Computed values

1. Ga3Ca3N5 (space group P-1, #2): r2SCAN elongation of the equilibrium crystal habit 1.31, degree of flatness of the equilibrium particle shape 1.06, dominant facet family's share of the equilibrium crystal shape (ECS) area 19 %, weighted surface energy of the Wulff shape 1.154 J/m^2, E_f of a 5 nm nanoparticle -0.715 eV atom⁻¹, ECS sphericity 0.91
2. orthorhombic indium tungstate: r2SCAN elongation of the equilibrium crystal habit 1.09, degree of flatness of the equilibrium particle shape 1.249, weighted surface energy of the Wulff shape 0.57 J/m^2, E_f of a 5 nm nanoparticle -2.081 eV atom⁻¹, ECS sphericity 0.91
3. Bi2O2Te (space group I4/mmm): r²SCAN+rVV10 elongation of the equilibrium crystal habit 1, degree of flatness of the equilibrium particle shape 1.069, dominant facet family's share of the equilibrium crystal shape (ECS) area 30 %, weighted surface energy of the Wulff shape 0.61 J/m^2, E_f of a 5 nm nanoparticle -0.923 eV atom⁻¹, ECS sphericity 0.97
4. Sc5AsTe5 (space group C2/m): r2SCAN elongation of the equilibrium crystal habit 1.08, degree of flatness of the equilibrium particle shape 1.248, dominant facet family's share of the equilibrium crystal shape (ECS) area 40 %, weighted surface energy of the Wulff shape 0.42 J/m^2, E_f of a 5 nm nanoparticle -1.336 eV atom⁻¹, ECS sphericity 0.81
5. InCo2Y6 (space group Immm, #71): r2SCAN elongation of the equilibrium crystal habit 1.15, degree of flatness of the equilibrium particle shape 1.01, dominant facet family's share of the equilibrium crystal shape (ECS) area 18 %, weighted surface energy of the Wulff shape 1.154 J/m^2, E_f of a 5 nm nanoparticle 0.004 eV atom⁻¹, ECS sphericity 0.96
6. Au2SrO4 (space group I41/a, #88): r²SCAN+U elongation of the equilibrium crystal habit 1.38, degree of flatness of the equilibrium particle shape 1, weighted surface energy of the Wulff shape 1.43 J/m^2, E_f of a 5 nm nanoparticle -1.161 eV atom⁻¹
7. Nb14AgO36 (space group Immm, #71): r2SCAN elongation of the equilibrium crystal habit 1.06, degree of flatness of the equilibrium particle shape 1.01, dominant facet family's share of the equilibrium crystal shape (ECS) area 24 %, weighted surface energy of the Wulff shape 0.894 J/m^2, E_f of a 5 nm nanoparticle -2.660 eV atom⁻¹, ECS sphericity 0.91
8. La4Ge2Sb (space group I-42d): r2SCAN elongation of the equilibrium crystal habit 1.05, degree of flatness of the equilibrium particle shape 1, dominant facet family's share of the equilibrium crystal shape (ECS) area 39 %, weighted surface energy of the Wulff shape 0.90 J/m^2, E_f of a 5 nm nanoparticle -0.878 eV atom⁻¹, ECS sphericity 0.98
9. HgGd2 (space group I4/mmm, #139): r²SCAN+rVV10 elongation of the equilibrium crystal habit 1, degree of flatness of the equilibrium particle shape 1.079, weighted surface energy of the Wulff shape 1.16 J/m^2, E_f of a 5 nm nanoparticle -0.177 eV atom⁻¹, ECS sphericity 0.95
10. AuCu6Ge (space group P-6m2, #187): r²SCAN+rVV10 elongation of the equilibrium crystal habit 1.1, degree of flatness of the equilibrium particle shape 1, dominant facet family's share of the equilibrium crystal shape (ECS) area 42 %, weighted surface energy of the Wulff shape 1.53 J/m^2, E_f of a 5 nm nanoparticle 0.138 eV atom⁻¹, ECS sphericity 0.95
11. lanthanum copper oxytelluride (LaCuOTe) (space group P4/nmm, #129): r²SCAN+rVV10 elongation of the equilibrium crystal habit 1, degree of flatness of the equilibrium particle shape 1.24, dominant facet family's share of the equilibrium crystal shape (ECS) area 92 %, weighted surface energy of the Wulff shape 0.66 J/m^2, E_f of a 5 nm nanoparticle -1.995 eV atom⁻¹, ECS sphericity 0.86
12. Mo3W2Si3 (space group Ibam, #72): r2SCAN elongation of the equilibrium crystal habit 1.05, degree of flatness of the equilibrium particle shape 1.04, dominant facet family's share of the equilibrium crystal shape (ECS) area 15 %, weighted surface energy of the Wulff shape 2.50 J/m^2, E_f of a 5 nm nanoparticle -0.031 eV atom⁻¹, ECS sphericity 0.97
13. wolframite-type ScNbO4 (space group P2/c): r2SCAN elongation of the equilibrium crystal habit 1.223, degree of flatness of the equilibrium particle shape 1.2, dominant facet family's share of the equilibrium crystal shape (ECS) area 23 %, weighted surface energy of the Wulff shape 1.16 J/m^2, E_f of a 5 nm nanoparticle -3.252 eV atom⁻¹, ECS sphericity 0.93
14. SnBe2SiAs4 (space group I-4, #82): r²SCAN+rVV10 elongation of the equilibrium crystal habit 1.05, degree of flatness of the equilibrium particle shape 1, dominant facet family's share of the equilibrium crystal shape (ECS) area 36 %, weighted surface energy of the Wulff shape 1.09 J/m^2, E_f of a 5 nm nanoparticle -0.089 eV atom⁻¹, ECS sphericity 0.96
15. In8La3Li3 (space group Immm, #71): r²SCAN+rVV10 elongation of the equilibrium crystal habit 1.07, degree of flatness of the equilibrium particle shape 1.07, dominant facet family's share of the equilibrium crystal shape (ECS) area 21 %, weighted surface energy of the Wulff shape 0.952 J/m^2, E_f of a 5 nm nanoparticle -0.364 eV atom⁻¹, ECS sphericity 0.96
16. Al7C3N3 (space group P63mc, #186): r2SCAN elongation of the equilibrium crystal habit 1, degree of flatness of the equilibrium particle shape 1.222, dominant facet family's share of the equilibrium crystal shape (ECS) area 60 %, weighted surface energy of the Wulff shape 1.40 J/m^2, E_f of a 5 nm nanoparticle -0.623 eV atom⁻¹